With DFT-HSE06, we obtain for a nitrogen–vacancy defect pair (N_B–V_B) in hexagonal BN (at the measured lattice, charge +1, spin 1, about C2v symmetry, nucleus: B with 3 N at 1.42 to 1.44 Å, 2.5 Å from the atom with the most spin, mean of 2 alike) (remark: in a test radical the isotropic part was over 25% off the all-electron value) an isotropic ¹¹B hyperfine coupling a of -1.37 MHz and an axial ¹¹B hyperfine coupling b (A∥ = a + 2b) of -0.57 MHz.